Simulation summary

perovskite NaCoF3 by DFT-HSE06 (remark: not the ground state) => formation energy per atom -2.7 eV atom⁻¹